DFT results

Calculations on monoclinic NaTl3Te2 (space group C2/m, #12) with r²SCAN+rVV10 yield a VBM-referenced center of mass of the occupied Te 5p partial DOS of -1.86 eV.